Compound, Space group, Functional, Remark, Formation energy referenced to the P21/m phases of ScIBr and LaIBr [meV/atom]
LaSc3I4Br4, Cm, rVV10, doubtful: the cell and its end members may not have kept one structure, 21.61